Simulation summary

Formula; Symmetry; Case; Method; Remark; Result
ZnMnScS₄; Imma, orthorhombic; T = 300 K; r²SCAN; -; "median phonon MFP for thermal transport 60 nm; median phonon group velocity (heat-carrying modes) 3.1 km/s; median lifetime of the phonons responsible for heat conduction 21 ps"
ThAu₂Si₂; I4/mmm, tetragonal; -; r2SCAN+SOC; The undoped crystal's own electrons and holes change the coefficient by 10 μV/K or more up to 10²¹ per cm³ at 300 K, up to 10²¹ at 600 K and up to 10²¹ at 900 K, and the second set's often at heavier doping and lower temperature too. Those values, of which some even have their sign reversed, hang on the overlap, and on giving electrons and holes the same relaxation time. r2SCAN can close a real gap; "intrinsic Seebeck coefficient at 300 K 4 uV/K; intrinsic Seebeck coefficient at 600 K 4 uV/K; intrinsic Seebeck coefficient at 900 K 3 uV/K"